Calculated properties

With DFT (PBE), we obtain for CeCu2Si2 in I4/mmm a crystal density of 6.55 g/cm³, a ΔE vs. competing phases of -92 meV/atom, an E_coh per atom of 4.68 eV atom⁻¹ and a total density of states (TDOS) at E_F of 0.85 per eV per atom. Calculations on Fe₄Mn in R3̄m with DFT (r2SCAN) yield a crystal density of 7.33 g/cm³, a ΔE vs. competing phases of 169 meV/atom, an E_coh per atom of 4.21 eV atom⁻¹ and a total density of states (TDOS) at E_F of 0.82 per eV per atom. Calculations on Li₂MgO₆Ti₂ in C2/m with DFT (r2SCAN) yield a crystal density of 3.51 g/cm³ and an E_coh per atom of 5.86 eV atom⁻¹. Calculations on Au₄In₄K in I4/m with DFT (r2SCAN) yield a crystal density of 9.07 g/cm³, an E_coh per atom of 2.99 eV atom⁻¹ and a total density of states (TDOS) at E_F of 0.21 per eV per atom. With DFT (PBE), we obtain for Mo₆Sb₁₁Te₃ in Imm2 a crystal density of 8.46 g/cm³, a ΔE vs. competing phases of -27 meV/atom, an E_coh per atom of 3.83 eV atom⁻¹ and a total density of states (TDOS) at E_F of 0.45 per eV per atom. Calculations on Fe₃MnO₇Sr in Cc with r²SCAN+U yield a crystal density of 4.52 g/cm³ and a ΔE vs. competing phases of 31 meV/atom. With DFT (r2SCAN), we obtain for LiYb2In3 in P-6m2 a crystal density of 7.64 g/cm³, a ΔE vs. competing phases of 103 meV/atom, an E_coh per atom of 2.58 eV atom⁻¹ and a total density of states (TDOS) at E_F of 0.89 per eV per atom. Calculations on P₂Rh₃ in P4̄m2 with DFT (r2SCAN) yield a crystal density of 8.87 g/cm³, a ΔE vs. competing phases of 67 meV/atom, an E_coh per atom of 5.38 eV atom⁻¹ and a total density of states (TDOS) at E_F of 0.44 per eV per atom. With r²SCAN+rVV10, we obtain for C₂Ni₆Sr in Fd3̄m a crystal density of 6.66 g/cm³, a ΔE vs. competing phases of 91 meV/atom, an E_coh per atom of 5.20 eV atom⁻¹ and a total density of states (TDOS) at E_F of 0.40 per eV per atom. With DFT (r2SCAN), we obtain for Zr2Ni7 in C2/m a crystal density of 8.67 g/cm³, a ΔE vs. competing phases of -6 meV/atom, an E_coh per atom of 5.29 eV atom⁻¹ and a total density of states (TDOS) at E_F of 0.79 per eV per atom. When Be3P2 (cubic, Ia-3) is measured, the density is 2.24 g/cm³ (298 K). Calculations on Be₃P₂ in I4̄2d with BEEF-vdW yield a crystal density of 2.25 g/cm³. Calculations on Al₄Mo₂Sm in I4/mmm with DFT (r2SCAN) yield a crystal density of 6.11 g/cm³, a ΔE vs. competing phases of 33 meV/atom and a total density of states (TDOS) at E_F of 0.49 per eV per atom. Calculations on BaTaSbO6 in P-6c2 with DFT (r2SCAN) yield a crystal density of 6.27 g/cm³ and an E_coh per atom of 5.93 eV atom⁻¹. With r²SCAN+rVV10, we obtain for SeTaW in P4/nmm a crystal density of 13.38 g/cm³, a ΔE vs. competing phases of 199 meV/atom, an E_coh per atom of 6.82 eV atom⁻¹ and a total density of states (TDOS) at E_F of 0.53 per eV per atom. With r²SCAN+rVV10, we obtain for K₄MoO₁₂Tc₂W in I4₁/amd a crystal density of 5.73 g/cm³, a ΔE vs. competing phases of 0 meV/atom and an E_coh per atom of 5.44 eV atom⁻¹. In experiments on Co2O4Ti (phase not stated), the density is 5.1 g/cm³ (cubic crystals). With r²SCAN+U+rVV10, we obtain for inverse spinel Co₂O₄Ti in Imma a crystal density of 5.07 g/cm³ and a ΔE vs. competing phases of 15 meV/atom. Measurements on As2Ge3Te6 (R-3m) find a density of 6.29 g/cm³ (trigonal, X-ray density). Calculations on As₂Ge₃Te₆ in R3̄m with r²SCAN+D4 yield a crystal density of 6.29 g/cm³. Calculations on RbSTl in P4/nmm with r²SCAN+rVV10 yield a crystal density of 5.61 g/cm³, a ΔE vs. competing phases of 104 meV/atom and an E_coh per atom of 2.87 eV atom⁻¹. With DFT (r2SCAN), we obtain for CoLi₂S₂ in I2₁2₁2₁ a crystal density of 2.68 g/cm³ and an E_coh per atom of 3.80 eV atom⁻¹. Calculations on GaCrSe2 in R-3m with DFT (r2SCAN) yield a crystal density of 5.63 g/cm³, a ΔE vs. competing phases of 160 meV/atom, an E_coh per atom of 3.41 eV atom⁻¹ and a total density of states (TDOS) at E_F of 0.31 per eV per atom. Calculations on C₂Mn₃N₄O in R3m with DFT (r2SCAN) yield a crystal density of 3.72 g/cm³ and an E_coh per atom of 5.28 eV atom⁻¹. With r²SCAN+rVV10, we obtain for PbHgTe2 in Pnma a crystal density of 8.06 g/cm³, a ΔE vs. competing phases of 46 meV/atom and an E_coh per atom of 2.49 eV atom⁻¹. Calculations on Au₂CsP in P4/nmm with r²SCAN+rVV10 yield a crystal density of 8.15 g/cm³ and an E_coh per atom of 3.42 eV atom⁻¹. In the lab, NO3Tl (orthorhombic, Pnma) shows a density of 5.55 g/cm³. With DFT (PBEsol), we obtain for NO₃Tl in Pnma a crystal density of 5.65 g/cm³. With DFT (PBE), we obtain for Hf₃Ni₂Sn₃ in Cmcm a crystal density of 10.94 g/cm³, a ΔE vs. competing phases of 183 meV/atom, an E_coh per atom of 5.15 eV atom⁻¹ and a total density of states (TDOS) at E_F of 0.84 per eV per atom. Calculations on MoOs₃Ta₄ in Im3̄m with DFT (PBE) yield a crystal density of 17.70 g/cm³, a ΔE vs. competing phases of 16 meV/atom, an E_coh per atom of 8.32 eV atom⁻¹ and a total density of states (TDOS) at E_F of 0.84 per eV per atom. Calculations on Ag₂O₄ScY in C2/m with DFT (PBE) yield a crystal density of 5.55 g/cm³, a ΔE vs. competing phases of 19 meV/atom and an E_coh per atom of 5.49 eV atom⁻¹. Calculations on CNaNpO₅ in Pmn2₁ with DFT (r2SCAN) yield a crystal density of 5.14 g/cm³ and an E_coh per atom of 5.87 eV atom⁻¹. With DFT (r2SCAN), we obtain for AgF₄K₂ in P2₁/c a crystal density of 3.50 g/cm³, a ΔE vs. competing phases of 11 meV/atom and an E_coh per atom of 3.45 eV atom⁻¹. Calculations on chalcopyrite CuTe₂Tl with DFT (r2SCAN) yield a crystal density of 6.90 g/cm³, a ΔE vs. competing phases of 18 meV/atom, an E_coh per atom of 2.81 eV atom⁻¹ and a total density of states (TDOS) at E_F of 0.053 per eV per atom. With DFT (r2SCAN), we obtain for YNiGe in Pnma a crystal density of 6.92 g/cm³, a ΔE vs. competing phases of -35 meV/atom, an E_coh per atom of 5.05 eV atom⁻¹ and a total density of states (TDOS) at E_F of 0.54 per eV per atom. With DFT (r2SCAN), we obtain for Al₃InTe₆ in Cm a crystal density of 4.15 g/cm³ and an E_coh per atom of 3.19 eV atom⁻¹.